First-principles data

When InAl₄P₄As (space group R3m) is calculated with MACE-MPA-0 (machine-learned potential), the volume is 22.3 Å³ per atom.